First-principles data

* H4 Ir1 Li4 [I4/m]: r²SCAN+rVV10, from the optical spectrum plasma energy of the free electrons 3.92 eV
* LaGaO3 [I4/mcm]: DFT (r2SCAN) (remark: without LO-TO splitting) highest zone-center phonon frequency 731 cm-1
* C1 N2 Zn1 [R3m]: at 0 K, r²SCAN largest clamped Pockels coefficient r 3.22 pm/V, largest clamped n³r 32.8 pm/V, clamped n³r over the permittivity along the field in the best direction 4.57 pm/V
* Ca1 H4 Ni2 Yb1 [P4/mmm]: DFT (r2SCAN) density 6.71 g/cm³, energy above competing phases 84 meV/atom, cohesive energy 3.30 eV/atom, states at Fermi level 0.56 per eV per atom
* ordered K0.5Na0.5Cl [Imma]: r²SCAN+rVV10 (remark: without LO-TO splitting) highest zone-center phonon frequency 215 cm-1
* ordered In0.5Ga0.5S [P-1]: DFT (r2SCAN) volume 23.7 Å³/atom
* Ga4 Na8 Ni3 [P-3m1]: r²SCAN+rVV10, from the optical spectrum plasma energy of the free electrons 4.13 eV
* Ba1 Pb1 Sn1 [P-3m1]: r²SCAN+rVV10 net magnetic moment 0.00 μB/atom
* AgS2 [Pa-3]: isotropic Eliashberg theory in PBEsol superconducting temperature by isotropic Eliashberg theory 2.8 K
* BiCuS2 [Cmc21]: hybrid DFT (HSE06) theoretical band gap 1.34 eV; vs experimental value: BiCuS2 (Pnma): band gap = 1.65 eV (approximate value)
* B2 Ra1 S4 [I4]: r²SCAN+rVV10 density 4.18 g/cm³, cohesive energy 4.90 eV/atom
* PdBiAs [P213]: r²SCAN+rVV10 volume 21.6 Å³/atom